Simulation summary

At the optB88-vdW level, Mo3Rh (Pm-3n) shows a density of states within about 0.4 eV of the Fermi level of 1.192 states/eV per atom.
According to r²SCAN, a neutral Ni vacancy (site 1 of 4) in Sc3Ni8Sn (Cm) (36-atom cell) has a density of states within about 0.4 eV of the Fermi level of 0.831 states/eV per atom.